Calculated properties

HSE06 run on potassium hexafluoroarsenate (KAsF6) in R-3m finished: theoretical band gap = 8.0 eV
r²SCAN run on TiPd2Au in Pmmn finished: states at the Fermi level = 0.50 per eV per atom
r²SCAN run on Sc2CoCu in P4/mmm finished: quadrupole coupling size (Co) = 25.8 MHz, highest NQR line (Co) = 5.53 MHz, field gradient Vzz (Cu) = 0.59 ×10²¹ V/m², field gradient's asymmetry (Cu) = 0.00, quadrupole coupling size (Cu) = 3.12 MHz, highest NQR line (Cu) = 1.56 MHz
r2SCAN+U run on SrNiSi2O6 in C2/c finished: electron density of states mass = 22 m_e, effective density of conduction states at 300 K = 2.5e+21 per cm³, distance to the next conduction band of its spin = 0.00 eV, hole mass = 7.1 m_e, hole density of states mass = 5.0 m_e, effective density of valence states at 300 K = 2.8e+20 per cm³
r²SCAN run on Hf2TiN2 in C2/m finished: interband ε2 (0.5 eV) = 45, interband ε2 (0.75 eV) = 39, interband ε2 (1 eV) = 30, interband ε2 (1.25 eV) = 25, interband ε2 (1.5 eV) = 23, interband ε2 (2 eV) = 17
r²SCAN run on Ca3Pt in Pnma finished: colour CIELAB (L*) = 82, colour CIELAB (a*) = -4, colour CIELAB (b*) = 13, colour CIELAB (C*) = 13
r2SCAN shifted to the HSE06 gap run on Sr7GeN6 in Pbcn finished: theoretical onset above band gap = 0.25 eV, onset of direct absorption at 10 per μm = 3.19 eV, direct absorption at 589 nm = 0.00 per μm, efficiency of an ideal solar cell 0.5 μm thick by direct absorption = 14.3 %
r²SCAN run on V2Au in C2/m finished: mean Bader charge (V) = 0.53 e, mean Bader charge (Au) = -1.06 e
HSE06 run on CoMnSe4 in P2/m finished: theoretical band gap = 0.0 eV
r²SCAN run on Rb2PbSi2O7 in C2/c finished: mean Bader basin volume (Rb) = 22.8 Å³, mean Bader basin volume (Pb) = 13.3 Å³, mean Bader basin volume (Si) = 2.9 Å³, mean Bader basin volume (O) = 15.5 Å³
r²SCAN run on Ca8Zn2In in Imm2 finished: mean Bader basin volume (Ca) = 19.8 Å³, mean Bader basin volume (Zn) = 65.0 Å³, mean Bader basin volume (In) = 68.2 Å³
HSE06 run on CuNb13O33 in C2/m finished: theoretical least direct gap = 2.38 eV, theoretical band gap with spin-orbit coupling = 1.94 eV
r²SCAN run on VRh6Sb in P4/mmm finished: formation energy = -0.4 eV/atom
r²SCAN run on Zr5TaSi4 in P4/m finished: plasma frequency = 3.64 eV, rms Fermi velocity = 3.99 ×10⁵ m/s, resistivity times mean free path = 15.4 ×10⁻¹⁶ Ω m², lowest plasma frequency = 3.58 eV, highest plasma frequency = 3.68 eV, resistivity times mean free path along best axis = 15.2 ×10⁻¹⁶ Ω m²
r²SCAN run on Hf6FeRh5 in Cmmm finished: formation energy = -0.8 eV/atom
r²SCAN run on Y8NTe4S3 in R-3m finished: states at the Fermi level = 0.26 per eV per atom
r²SCAN run on Ni7AlSb2As2 in I4/mmm finished: mean Bader charge (Ni) = -0.32 e, mean Bader charge (Al) = 2.01 e, mean Bader charge (Sb) = 0.26 e, mean Bader charge (As) = -0.15 e
r²SCAN run on ZrTi2Pd3 in P4/mmm finished: nearest neighbours (Ti–Pd) = 2.74 Å, nearest neighbours (Zr–Zr) = 2.90 Å
r2SCAN+rVV10 shifted to the HSE06 gap run on NaPb2LaS4 in I4/mmm finished: refractive index at long wavelengths = 3.01, electronic permittivity = 9.08, refractive index at 589 nm = 3.60, birefringence at long wavelengths = 0.043, birefringence at 589 nm = 0.046, onset of direct absorption at 1 per μm = 1.51 eV
r2SCAN+rVV10 run on Ce2BiSbSe2 in P-4m2 finished: net magnetic moment = 0.0 μB/atom
r²SCAN run on Ti8C3O3N in R-3m finished: shear modulus = 127 GPa, Young's modulus = 321 GPa, Poisson ratio = 0.26, density = 5.08 g/cm³, hydrostatic bulk modulus = 222 GPa, universal anisotropy index = 0.04
r²SCAN run on Cr2IrAl2B2 in Cmmm finished: volume = 10 Å³/atom
r²SCAN run on Si2N3H in Cmc21 finished: hole mass (along a) = 2.1 m_e, hole mass (along c) = 2.1 m_e, hole mass (along b) = 2.5 m_e
r2SCAN+rVV10 run on yellow-phase cesium tin iodide finished: energy above hull = 0.0 meV/atom, cohesive energy = 2.79 eV/atom, density = 4.84 g/cm³, formation energy with spin-orbit coupling = -1.053 eV/atom
r²SCAN run on K2Li4UO6 in P-3m1 finished: hole mass (in the ab plane) = 4.4 m_e, hole mass (along c) = 8.6 m_e
r²SCAN run on K2Zn3AlF12 in R-3m finished: spin polarisation of current = -42 %
r2SCAN+rVV10 run on Ba5Ga2Bi5 in C2/m finished: field gradient Vzz (Ga) = -4.58 ×10²¹ V/m², field gradient's asymmetry (Ga) = 0.07, quadrupole coupling size (Ga) = 18.9 MHz, highest NQR line (Ga) = 9.47 MHz
r²SCAN run on Y2Ni2Ga in Immm finished: permittivity at 633 nm (ε1) = -0.46, permittivity at 633 nm (ε2) = 18
r²SCAN run on rubidium chlorate (RbClO3) in R3m finished: energy above hull = 97 meV/atom, cohesive energy = 2.92 eV/atom, density = 3.24 g/cm³; vs experimental value: density = 3.19 g/cm³ (298 K)
r²SCAN run on FeSn2Te2F2 in P-4m2 finished: nearest neighbours (Sn–F) = 2.52 Å, nearest neighbours (Fe–Te) = 2.62 Å
r²SCAN run on CaAg2Sn2 in C2/m finished: volume = 24 Å³/atom
r²SCAN run on La2ScPt4Al3 in P-4m2 finished: unscreened plasma energy of free electrons = 4.03 eV, least unscreened plasma energy over polarisations = 2.34 eV, lowest plasmon = 12.13 eV, plasmonic quality −ε1/ε2 at 633 nm = 0.14, sunlight absorbed by an opaque piece = 42 %, daylight through a 10 nm film = 34 %